Computed values

Task: estimate the r2SCAN-D4//ωB97X-D3(BJ) result for electron-impact ion-pair formation from gas-phase ScH₃ giving ScH₂⁺ and H⁻ (remark: not checked against measurements; a ground state's spin is unsure).
Answer: reaction threshold energy from thermochemistry at 0 K 8.95 eV